Simulation summary

Q: What does HSE06 hybrid DFT give for a Ga–Fe defect pair (Ga_Si–Fe_i) in diamond cubic Si (#227) (charge 0, spin 3/2, about C3v symmetry, nucleus: Si with 4 Si at 2.35 to 2.39 Å and 1 Fe at 2.79 Å, 2.79 Å from the atom with the most spin, mean of 3 alike)?
A: The net spin on the atom (in its Voronoi cell) is -0.021 electrons, the net s spin on the atom (in its PAW sphere) is 0.001 electrons, the net p spin on the atom (in its PAW sphere) is -0.011 electrons and the net d spin on the atom (in its PAW sphere) is 0.002 electrons.